Compound; System; Theory; Remark; Result
gaseous TiCpBr2; name: dibromo(cyclopentadienyl)titanium; PBE0-D3(BJ)//ωB97X-D3(BJ); not checked against measurements; "IE_v 7.74 eV; adiabatic ionization energy (AIE) 7.65 eV; vertical EA 1.33 eV; adiabatic electron affinity Eea 1.63 eV; vertical detachment energy of the anion 1.88 eV"
gaseous RuI2; name: ruthenium diiodide; r2SCAN-D4//ωB97X-D3(BJ); not checked against measurements; "IE_v 8.64 eV; adiabatic electron affinity Eea 2.73 eV"
gaseous GeH3(NEt2); name: (diethylamino)germane; PBE0-D3(BJ)//ωB97X-D3(BJ); not checked against measurements; "IE_v 7.87 eV; adiabatic ionization energy (AIE) 7.35 eV"
gaseous ScOBr; name: bromooxoscandium; CCSD(T)//ωB97X-D3(BJ); not checked against measurements; "IE_v 10.16 eV; adiabatic ionization energy (AIE) 9.56 eV; vertical EA 1.31 eV; adiabatic electron affinity Eea 1.45 eV; vertical detachment energy of the anion 1.49 eV"
gaseous SbHBr2; name: dibromohydridoantimony; CCSD(T)//ωB97X-D3(BJ); not checked against measurements; "IE_v 9.74 eV; IE_ad (rearranged cation structure) 9.07 eV; vertical EA 0.45 eV; adiabatic electron affinity Eea 1.95 eV; vertical detachment energy of the anion 3.55 eV"
gaseous Si(O)Me; name: methyloxosilicon; r2SCAN-D4//ωB97X-D3(BJ); not checked against measurements; "IE_v 9.01 eV; adiabatic ionization energy (AIE) 8.27 eV; vertical EA 1.38 eV; adiabatic electron affinity Eea 1.67 eV; vertical detachment energy of the anion 1.80 eV"
gaseous Ni(MeCp)(allyl); name: (allyl)(methylcyclopentadienyl)nickel; PBE0-D3(BJ)//ωB97X-D3(BJ); "not checked against measurements; the double hybrid and the other functionals disagree"; "IE_v 6.70 eV; vertical detachment energy of the anion 1.05 eV"
gaseous AsOBr3; name: tribromooxoarsenic; ωB97M-V//ωB97X-D3(BJ); not checked against measurements; "IE_v 10.78 eV; adiabatic ionization energy (AIE) 10.11 eV; vertical EA 2.03 eV; adiabatic electron affinity Eea 3.15 eV; vertical detachment energy of the anion 4.04 eV"
gaseous RhI(CO)3; name: tricarbonyliodorhodium; PBE0-D3(BJ)//ωB97X-D3(BJ); not checked against measurements; "IE_v 8.62 eV; adiabatic ionization energy (AIE) 8.60 eV; adiabatic electron affinity Eea 1.80 eV"
gaseous SeH(OEt); name: ethoxohydridoselenium; PBE0-D3(BJ)//ωB97X-D3(BJ); not checked against measurements; "IE_v 9.02 eV; adiabatic electron affinity Eea 0.69 eV; vertical detachment energy of the anion 2.21 eV"
gaseous WF2; name: tungsten difluoride; CCSD(T)//ωB97X-D3(BJ); "not checked against measurements; a ground state's spin is unsure"; "IE_v 8.62 eV; adiabatic ionization energy (AIE) 8.54 eV; vertical EA 1.14 eV; adiabatic electron affinity Eea 1.07 eV; vertical detachment energy of the anion 1.45 eV"
gaseous (SiMe2O)3; name: hexamethylcyclotrisiloxane; ωB97M-V//ωB97X-D3(BJ); -; "IE_v 9.70 eV; adiabatic ionization energy (AIE) 9.16 eV"